{"compound": "cubic BiPtLi", "space_group": "F-43m, cubic", "method": "derived from the RPA on a second structure type (on r2SCAN's orbitals)", "absolute RPA energy difference relative to the PbFCl-type structure [meV atom⁻¹]": 27}